zinc-blende Si$_{0.5}$Ge$_{0.5}$ in F$\bar{4}$3m, no. 216, Ge-site vacancy, an ordered alloy, charge -3, spin 1/2, about C2v symmetry, nucleus: Si with 3 Ge at 2.44 to 2.46 Å, 3.1 Å from the atom with the most spin, mean of 2 alike by r2SCAN on HSE06 geometries (remark: a lower, rearranged state exists; the state is in doubt) → Voronoi atomic spin population ρ 0.009 electrons
isolated H⁰–Mo⁰ atom pair, state: lowest found, energy reference: free atoms by scalar-relativistic PBE0 (remark: not checked against measurements) → interatomic potential at 0.25 Å 557.3 eV, interatomic potential at 0.3 Å 386.5 eV, interatomic potential at 0.35 Å 278.1 eV, interatomic potential at 0.4 Å 203.5 eV, interatomic potential at 0.45 Å 150.3 eV, interatomic potential at 0.5 Å 111.8 eV
reaction SiHI3* → SiI3* + H* on δ-Ni2Si(100) by non-spin-polarized r2SCAN+rVV10//rev-vdW-DF2 (remark: the same calculation in rev-vdW-DF2 missed its lab check; these minima needn't be the lowest) → forward E$_{b}$ with the local minimum just ahead of the TS on the path as initial state 0.025 eV, reverse barrier from the local minimum just after the transition state 0.196 eV
reaction Ir(acac)2* + O* → Ir(acac)* + CH3C(O)2CHC(CH3)O* on Ir(111), acac: acetylacetonate by harmonic transition-state theory on RPBE//rev-vdW-DF2 (remark: the saddle is only one stage's, and another may be higher; a lower path, on which other bonds change too, may exist; a much lower path may exist; DFT didn't follow the whole path) → log10 of the forward rate constant in s⁻¹ at 200 °C, per site at unit coverages -14.1, log10 of the forward rate constant in s⁻¹ at 300 °C, per site at unit coverages -9.3, log10 of the forward rate constant in s⁻¹ at 400 °C, per site at unit coverages -5.9, log10 of the site-normalized backward rate constant in s⁻¹ at unit coverages, 300 °C -12.2
gas-phase ion-pair formation e⁻ + P(vinyl) → P⁻ + C2H3⁺ + e⁻ by PBE0-D3(BJ)//ωB97X-D3(BJ) (remark: not checked against measurements) → 0 K thermochemical limit for the reaction 11.57 eV
AlN(0001) with 3/4 ML NH$_{2}$ and 1/4 ML NH$_{3}$ on the top-layer Al atoms, reaction N-H* + MoO2Br2 → N-MoO2Br* + HBr, 1.00 nm² supercell, gas pressure 10 Pa by transition-state theory on rev-vdW-DF2//r2SCAN+rVV10 (remark: this method missed its lab check on sticking probabilities; the polar slab has an unscreened field) → log10 of the fraction of impinging molecules that react at 250 °C -4.9
the gas-phase ion-pair formation e⁻ + ZnMePh → ZnMe⁺ + Ph⁻ + e⁻ by PBE0-D3(BJ)//ωB97X-D3(BJ) (remark: not checked against measurements) → 0 K thermochemical limit for the reaction 9.79 eV
isolated Sn⁰–Bi⁰ atom pair, putative electronic ground state by scalar-relativistic r2SCAN → ΔE from the lowest to the next-lowest electronic configuration found at R = 0.9 Å 0.29 eV, ΔE from the lowest to the next-lowest electronic configuration found at R = 2.2 Å 0.68 eV, ΔE from the lowest to the next-lowest electronic configuration found at R = 2.4 Å 0.15 eV
single Co atom on freestanding graphene with a H-terminated four-atom hole (one C and its three neighbours), one H on each of 6 rim atoms by RPBE on r2SCAN+rVV10 geometries (remark: the same calculation in r2SCAN+rVV10 missed its lab check) → binding energy at the most stable site, relative to the free atom (positive = bound) 1.70 eV, transition-state energy for penetration relative to the free atom -0.87 eV, most favorable site energy, adatom on the perfect sheet as reference -1.56 eV, transition-state energy of through-layer migration, adatom on the pristine layer as reference -0.73 eV
a-InGaZnO$_{4}$ (cooling rate 3 K/ps), In atom (bonded to 4 O and 1 H; to 5 O without the defect; 1.83 Å from the defect) at interstitial H (charge -1; as H on metal; nearest metals Zn at 1.6 Å, In at 1.8 Å, In at 3.4 Å, In at 3.4 Å and Zn at 3.4 Å) by DFT (r2SCAN) (remark: such values missed their lab check, which had only other elements; a learned potential made the glass; usually not the lowest form at this charge; includes a lasting rearrangement of the glass) → ¹¹⁵In NQCC (C_Q) 359 MHz, η (EFG) 0.83
vapor-phase RuCl₂(CO)₂ splitting into neutral RuCl₂(CO) and CO fragments by r2SCAN-D4//ωB97X-D3(BJ) (remark: not checked against measurements) → bond cleavage energy at 0 K 1.89 eV
a shorted capacitor of wurtzite AlN (0001) between Si-ended CoSi2(001) electrodes, 8 cation planes thick, fluorite-type CoSi2 strained to fit the film, abrupt single-domain model by PBEsol on r2SCAN+rVV10 geometries (remark: the same calculation in r2SCAN+rVV10 missed its lab check; an electrode reconstructed; includes any change in the interface's bonding) → Φ$_{n}$(P away from electrode) − Φ$_{n}$(P toward electrode) -1.07 eV
rock salt Ga0.75Sc0.25N with Y on 2.08% of the cation sites, stress-free, one quasi-random Ga35Sc12YN48 cell by DFT (LDA) (remark: not checked against measurements) → a-axis length 4.271 Å
AlH + CF$_{3}$ dissociation channel of the isolated AlH(CF$_{3}$) molecule by CCSD(T)//ωB97X-D3(BJ) (remark: not checked against measurements) → bond cleavage energy at 0 K 1.86 eV
Ru(hfac)2 adsorbed on Ru(0001), hfac: hexafluoroacetylacetonate by rev-vdW-DF2 → net QTAIM charge on the adsorbate -2.05 e, adsorption-induced work function change at a coverage of one adsorbate per 1.59 nm² 0.16 eV, maximum harmonic vibrational wavenumber of the adsorbate 3068 cm^-1
3-atom Rh cluster on the hydroxylated α-Al$_{2}$O$_{3}$(0001) surface (bridging OH density 15.3 nm⁻²), lowest-energy structure found, unreacted with the surface by DFT (PBEsol) (remark: the same calculation in r2SCAN+rVV10 missed its lab check; a cluster changed between flat and heaped in this method; the flat form isn't level) → energy gain per atom on clustering of isolated adatoms (positive if clustering is favourable) 1.67 eV, single-atom removal energy, referenced to an isolated adatom on the surface 2.93 eV, formation energy per atom relative to the bulk metal 3.46 eV, average energy per atom needed to remove all atoms of the cluster from the surface to vacuum as free atoms 3.21 eV